Compound, System, Functional, Remark, Number of slab bonds broken and not re-formed between the remaining atoms after relaxation, "Number of new slab bonds among the atoms that stay, after relaxing"
a-SiO2 surface model carrying 1.4 free OH per square nanometre, "one impact of a neutral 50 eV Ar atom, angle of incidence 75° (normal = 0°), 1.09 Å from O 0.7 Å below the top and 0.87 Å from Si 1.7 Å below the top, 0 K", r2SCAN molecular dynamics, "not checked against measurements; one trajectory, not a mean; a learned potential made the glass", 1, 2
"Si(100)-(2×1), with one H on each dimer atom, after adding 5.1 HCl per nm²", "one impact of a neutral 25 eV Ar atom, θ = 0°, impact point 0.1 Å from the uppermost Si atom, impact parameter 1.65 Å to an Cl at +1.1 Å and 0.10 Å to an Si at 0 Å relative to the top, Ts = 0 K", r2SCAN molecular dynamics, "not checked against measurements; one trajectory, not a mean", 3, 4